{"formula": "Sc2Ni3Si5", "sg": "Ibam", "xc": "r2SCAN", "reflectivity (450 nm) [%]": 49, "reflectivity (550 nm) [%]": 49, "reflectivity (633 nm) [%]": 51, "reflectivity (650 nm) [%]": 52}
{"formula": "Ni3IrTe8", "sg": "C2/m", "xc": "r2SCAN+rVV10", "reflectivity (450 nm) [%]": 52, "reflectivity (550 nm) [%]": 58, "reflectivity (633 nm) [%]": 61, "reflectivity (650 nm) [%]": 62}
{"formula": "V5CP2", "sg": "Pbam", "xc": "r2SCAN", "reflectivity (450 nm) [%]": 56, "reflectivity (550 nm) [%]": 58, "reflectivity (633 nm) [%]": 59, "reflectivity (650 nm) [%]": 59}
{"formula": "Ta13Nb3", "sg": "Amm2", "xc": "r2SCAN", "reflectivity (450 nm) [%]": 44, "reflectivity (550 nm) [%]": 38, "reflectivity (633 nm) [%]": 52, "reflectivity (650 nm) [%]": 58}
{"formula": "SrIrGa5", "sg": "P4/mmm", "xc": "r2SCAN", "reflectivity (450 nm) [%]": 56, "reflectivity (550 nm) [%]": 60, "reflectivity (633 nm) [%]": 66, "reflectivity (650 nm) [%]": 67}
{"formula": "Eu3In2P4", "sg": "Pnnm", "xc": "r2SCAN+rVV10", "reflectivity (450 nm) [%]": 37, "reflectivity (550 nm) [%]": 31, "reflectivity (633 nm) [%]": 29, "reflectivity (650 nm) [%]": 29}
{"formula": "SrMg6Si2", "sg": "P4/mmm", "xc": "r2SCAN", "reflectivity (450 nm) [%]": 67, "reflectivity (550 nm) [%]": 69, "reflectivity (633 nm) [%]": 64, "reflectivity (650 nm) [%]": 63}
{"formula": "LaNiAuGe2", "sg": "P4/nmm", "xc": "r2SCAN", "reflectivity (450 nm) [%]": 45, "reflectivity (550 nm) [%]": 49, "reflectivity (633 nm) [%]": 48, "reflectivity (650 nm) [%]": 49}
{"formula": "HoCo2Si2", "sg": "I4/mmm", "xc": "r2SCAN", "reflectivity (450 nm) [%]": 42, "reflectivity (550 nm) [%]": 42, "reflectivity (633 nm) [%]": 50, "reflectivity (650 nm) [%]": 50}
{"formula": "Ba2GaBi3", "sg": "Pmm2", "xc": "r2SCAN+rVV10", "reflectivity (450 nm) [%]": 45, "reflectivity (550 nm) [%]": 45, "reflectivity (633 nm) [%]": 41, "reflectivity (650 nm) [%]": 40}
{"formula": "Tb2Au2Sn", "sg": "P4/mbm", "xc": "r2SCAN", "reflectivity (450 nm) [%]": 54, "reflectivity (550 nm) [%]": 61, "reflectivity (633 nm) [%]": 60, "reflectivity (650 nm) [%]": 60}
{"formula": "Pt2IrS6", "sg": "C2/m", "xc": "r2SCAN+rVV10", "reflectivity (450 nm) [%]": 39, "reflectivity (550 nm) [%]": 36, "reflectivity (633 nm) [%]": 36, "reflectivity (650 nm) [%]": 36}
{"formula": "Hf2Co", "sg": "C2/m", "xc": "r2SCAN", "reflectivity (450 nm) [%]": 52, "reflectivity (550 nm) [%]": 57, "reflectivity (633 nm) [%]": 56, "reflectivity (650 nm) [%]": 56}
{"formula": "WIr2Pt4", "sg": "C2/m", "xc": "r2SCAN", "reflectivity (450 nm) [%]": 68, "reflectivity (550 nm) [%]": 67, "reflectivity (633 nm) [%]": 68, "reflectivity (650 nm) [%]": 68}
{"formula": "ScHfZn4", "sg": "F-43m", "xc": "r2SCAN", "reflectivity (450 nm) [%]": 42, "reflectivity (550 nm) [%]": 60, "reflectivity (633 nm) [%]": 65, "reflectivity (650 nm) [%]": 65}
{"formula": "Ca2PdCu", "sg": "Fm-3m", "xc": "r2SCAN", "reflectivity (450 nm) [%]": 50, "reflectivity (550 nm) [%]": 68, "reflectivity (633 nm) [%]": 76, "reflectivity (650 nm) [%]": 77}
{"formula": "ZrPSe", "sg": "Immm", "xc": "r2SCAN", "reflectivity (450 nm) [%]": 45, "reflectivity (550 nm) [%]": 39, "reflectivity (633 nm) [%]": 36, "reflectivity (650 nm) [%]": 36}
{"formula": "Y3Ni4Cu2", "sg": "C2/m", "xc": "r2SCAN", "reflectivity (450 nm) [%]": 55, "reflectivity (550 nm) [%]": 58, "reflectivity (633 nm) [%]": 59, "reflectivity (650 nm) [%]": 59}
{"formula": "RbAuTe", "sg": "P6_3/mmc", "xc": "r2SCAN+rVV10", "reflectivity (450 nm) [%]": 25, "reflectivity (550 nm) [%]": 23, "reflectivity (633 nm) [%]": 22, "reflectivity (650 nm) [%]": 22}
{"formula": "Fe2Co", "sg": "P4/mmm", "xc": "r2SCAN", "reflectivity (450 nm) [%]": 52, "reflectivity (550 nm) [%]": 53, "reflectivity (633 nm) [%]": 53, "reflectivity (650 nm) [%]": 53}
{"formula": "SrAu5Sn2", "sg": "Immm", "xc": "r2SCAN", "reflectivity (450 nm) [%]": 55, "reflectivity (550 nm) [%]": 65, "reflectivity (633 nm) [%]": 64, "reflectivity (650 nm) [%]": 64}
{"formula": "Pt7Zn", "sg": "Fm-3m", "xc": "r2SCAN", "reflectivity (450 nm) [%]": 65, "reflectivity (550 nm) [%]": 73, "reflectivity (633 nm) [%]": 78, "reflectivity (650 nm) [%]": 79}
{"formula": "TaNb5Mo4", "sg": "P4/mmm", "xc": "r2SCAN", "reflectivity (450 nm) [%]": 57, "reflectivity (550 nm) [%]": 56, "reflectivity (633 nm) [%]": 59, "reflectivity (650 nm) [%]": 60}
{"formula": "Rh4Zn", "sg": "I4/m", "xc": "r2SCAN", "reflectivity (450 nm) [%]": 73, "reflectivity (550 nm) [%]": 76, "reflectivity (633 nm) [%]": 77, "reflectivity (650 nm) [%]": 77}